r2SCAN predicts that Mg2PtCu (P4/mmm) has an interband ε2 (0.5 eV) of 54, an interband ε2 (0.75 eV) of 40, an interband ε2 (1 eV) of 36, an interband ε2 (1.25 eV) of 30, an interband ε2 (1.5 eV) of 17 and an interband ε2 (2 eV) of 13.

r2SCAN predicts that Sr2Ni4ZnAs3 (P-4m2) has a bulk modulus of 100 GPa.

r2SCAN gives Ru3Ir5 (I-4m2) a mean interband ε2 from 800 to 2500 nm of 52.

r2SCAN+rVV10 predicts that PrICl2 (P2_1/m) has a hole mass (along a) of 0.90 m_e, a hole mass (along b) of 3.3 m_e and a hole mass (normal to the ab plane) of 41 m_e.

r2SCAN predicts that Nb5Fe6Al (Immm) has an electrons per atom (filled shells, Nb 4d) of 4.3, a band centre from the Fermi level (filled shells, Nb 4d) of -2.68 eV, an electrons per atom (filled shells, Fe 3d) of 6.8, a band centre from the Fermi level (filled shells, Fe 3d) of -2.17 eV, an electrons per atom (filled shells, Al 3p) of 2.5 and a band centre from the Fermi level (filled shells, Al 3p) of -3.40 eV.

r2SCAN gives YScCS (P6_3mc) an electrons per atom (filled shells, Y 4d) of 1.9, an electrons per atom (filled shells, Sc 3d) of 1.6, an electrons per atom (filled shells, C 2p) of 3.5, a band centre from the valence band top (filled shells, C 2p) of -1.26 eV, an electrons per atom (filled shells, S 3p) of 4.8 and a band centre from the valence band top (filled shells, S 3p) of -3.54 eV.

r2SCAN+rVV10 shifted to the HSE06 gap gives RbAgZrCl6 (P-31c) a refractive index at 589 nm (across c) of 1.80 and a refractive index at 589 nm (along c) of 1.76.

r2SCAN gives KPbO2 (P-1) a formation energy of -1.37 eV/atom.

r2SCAN gives Mg6ZnSb (Amm2) a mean Bader charge (Mg) of 1.23 e, a mean Bader charge (Zn) of -2.25 e and a mean Bader charge (Sb) of -2.55 e.

r2SCAN gives Zr3Co8Zn (R3m) a states at the Fermi level of 1.02 per eV per atom.

r2SCAN predicts that ScIr2 (P6_3/mmc) has a permittivity at 633 nm (ε1) of 0.23 and a permittivity at 633 nm (ε2) of 46.

r2SCAN+rVV10 predicts that CsMgAuS2 (Cmme) has a computed band gap of 2.37 eV.